r2SCAN gives Sc6Zn2CN (space group Fm-3m) an average volume of scandium atoms by Bader partitioning of 12.2 Å3, an average volume of zinc atoms by Bader partitioning of 34.9 Å3, an average volume of carbon atoms by Bader partitioning of 17.4 Å3 and an average volume of nitrogen atoms by Bader partitioning of 14.8 Å3. r2SCAN+rVV10 gives C₁₂H₂₄N₂O₂ (space group P2₁/c) an average volume of carbon atoms by Bader partitioning of 7.6 Å3, an average volume of hydrogen atoms by Bader partitioning of 6.1 Å3, an average volume of oxygen atoms by Bader partitioning of 16.1 Å3 and an average volume of nitrogen atoms by Bader partitioning of 11.2 Å3. r2SCAN+rVV10 predicts that BaLa₂Te₄ (space group Cmcm) has an average volume of barium atoms by Bader partitioning of 29.8 Å3, an average volume of lanthanum atoms by Bader partitioning of 23.7 Å3 and an average volume of tellurium atoms by Bader partitioning of 49.5 Å3. r2SCAN gives MoRu (space group Cmmm) an average volume of molybdenum atoms by Bader partitioning of 13.2 Å3 and an average volume of ruthenium atoms by Bader partitioning of 16.0 Å3. r2SCAN predicts that Ag₂Rh₂TiS₆ (space group C2/m) has an average volume of silver atoms by Bader partitioning of 19.8 Å3, an average volume of rhodium atoms by Bader partitioning of 13.6 Å3, an average volume of titanium atoms by Bader partitioning of 8.9 Å3 and an average volume of sulfur atoms by Bader partitioning of 21.6 Å3. r2SCAN+rVV10 gives C₉H₂₁P (space group P1̄) an average volume of carbon atoms by Bader partitioning of 9.5 Å3, an average volume of hydrogen atoms by Bader partitioning of 6.8 Å3 and an average volume of phosphorus atoms by Bader partitioning of 18.1 Å3. r2SCAN+U predicts that Fe₄OF₇ (space group Cm) has an average volume of iron atoms by Bader partitioning of 9.3 Å3, an average volume of oxygen atoms by Bader partitioning of 13.9 Å3 and an average volume of fluorine atoms by Bader partitioning of 13.2 Å3. r2SCAN+U predicts that MnIn₂TeO₈ (space group Cmmm) has an average volume of manganese atoms by Bader partitioning of 7.3 Å3, an average volume of indium atoms by Bader partitioning of 11.1 Å3, an average volume of tellurium atoms by Bader partitioning of 8.8 Å3 and an average volume of oxygen atoms by Bader partitioning of 12.8 Å3. r2SCAN+rVV10 predicts that C14H12N4O3 (space group P-1) has an average volume of carbon atoms by Bader partitioning of 9.0 Å3, an average volume of hydrogen atoms by Bader partitioning of 6.0 Å3, an average volume of oxygen atoms by Bader partitioning of 17.0 Å3 and an average volume of nitrogen atoms by Bader partitioning of 12.4 Å3. r2SCAN gives NaLa₂TaO₆ (space group P2₁/c) an average volume of sodium atoms by Bader partitioning of 7.5 Å3, an average volume of lanthanum atoms by Bader partitioning of 18.5 Å3, an average volume of tantalum atoms by Bader partitioning of 8.8 Å3 and an average volume of oxygen atoms by Bader partitioning of 14.2 Å3. r2SCAN predicts that ordered Sc₃SbTe₁.₅Se₀.₅ (space group C2/m) has an average volume of scandium atoms by Bader partitioning of 12.4 Å3, an average volume of antimony atoms by Bader partitioning of 37.8 Å3, an average volume of tellurium atoms by Bader partitioning of 38.4 Å3 and an average volume of selenium atoms by Bader partitioning of 30.9 Å3. r2SCAN gives Rh₃Pt₄ (space group Immm) an average volume of rhodium atoms by Bader partitioning of 13.5 Å3 and an average volume of platinum atoms by Bader partitioning of 15.6 Å3. r2SCAN predicts that Pd5AlSb (space group P4/mmm) has an average volume of palladium atoms by Bader partitioning of 17.7 Å3, an average volume of aluminum atoms by Bader partitioning of 7.4 Å3 and an average volume of antimony atoms by Bader partitioning of 18.9 Å3. r2SCAN+rVV10 gives La₆Bi₂ON (space group Fm3̄m) an average volume of lanthanum atoms by Bader partitioning of 24.7 Å3, an average volume of bismuth atoms by Bader partitioning of 43.0 Å3, an average volume of oxygen atoms by Bader partitioning of 12.5 Å3 and an average volume of nitrogen atoms by Bader partitioning of 14.0 Å3. r2SCAN predicts that Y₃AlS₆ (space group Cmc2₁) has an average volume of yttrium atoms by Bader partitioning of 14.7 Å3, an average volume of aluminum atoms by Bader partitioning of 5.3 Å3 and an average volume of sulfur atoms by Bader partitioning of 29.9 Å3. r2SCAN gives Zr₂RhGe₂ (space group P4/mbm) an average volume of zirconium atoms by Bader partitioning of 14.9 Å3, an average volume of rhodium atoms by Bader partitioning of 21.1 Å3 and an average volume of germanium atoms by Bader partitioning of 18.3 Å3.